formula; space group; theory; depth of the conduction band minimum below the vacuum level in semilocal DFT [eV]; ionisation energy I at the semilocal level [eV]
CHf₂N₄(01-11) slab; #164; r2SCAN+rVV10; 2.98; 5.79